Computed values

Q: What does r²SCAN give for HfNbTi3C5 in #107?
A: The length of lattice vector a is 3.142 Å, the c-axis lattice parameter is 22.07 Å, the ρ_calc is 7.245 g/cm³, the mean nearest-neighbour distance is 2.155 Å and the shortest interatomic distance is 2.112 Å.